A neutral S vacancy (next to 4 Rh) in Rh5NiS8 [I-4m2] (28-atom cell) was studied in MS-PBEl, where its mean density of states in a window of roughly ±0.4 eV centred on EF equals 0.582 states/eV per atom.